Li₂RhGa in F-43m, palladium-for-rhodium substitution, 1 out of 8; PET-OMat-S (machine-learned potential); substitution energy -0.31 eV
YSc2InN4 in I-4m2, Sn substituting for In, 1 in 4; PBE; substitution energy 0.63 eV
rock-salt BaTe in Fm-3m; PBEsol; mean electronic relative permittivity 6.312; long-wavelength refractive index (mean over directions) 2.512; birefringence (extraordinary less ordinary index) 0.000; vs experimental value: electronic permittivity 5.66 (rock-salt), refractive index 2.52 (at 535 nm)
SnCN2H5IBr2 in Pm; PET-MAD-S 1.6 (machine-learned potential); formation energy -0.48 eV per atom
ordered W₀.₂₅Mo₀.₇₅N in P-6m2, neutral nitrogen self-interstitial, supercell of 32 atoms; PW91; density of states within about 0.4 eV of the Fermi level 0.377 states/eV per atom
marcasite-type FeSe2 in Pnnm, (010) surface, 17.4 Å film; PBEsol (remark: doubtful: the gap is so narrow that the bands may be crossed or inverted); calculated smallest direct gap 0.228 eV
InAl₂SbAs₂ in Imm2, (100) facet, d_slab = 6.3 Å; LDA; electron affinity 4.99 eV
Mg₂Zn, slab cut parallel to the (001) plane, thickness ≈ 10 Å, indexed as {0001} in the underlying hexagonal cell, Ag substituted for the outermost Mg; LDA (remark: doubtful); density of states within about 0.2 eV of the Fermi level 0.377 states/eV per atom
Ta₂NbN₃ in P-6, neutral niobium-site vacancy, supercell of 36 atoms; PBEsol; mean outward shift of the defect site's first shell of neighbours 0.056 Å; largest shift of a host atom 0.091 Å
Ir₂P, slab cut parallel to the (111) plane, roughly 10 Å in thickness, outermost Ir sites occupied by Co; PBE; work function 4.22 eV
TaSi2 in I4/mmm, (001) surface, 12.2 Å film; PBEsol; density of states within about 0.2 eV of the Fermi level 0.328 states/eV per atom
PtMg₂ in Fm-3m, zinc-for-magnesium substitution, 1 out of 16; PBE; density of states within about 0.4 eV of the Fermi level 0.306 states/eV per atom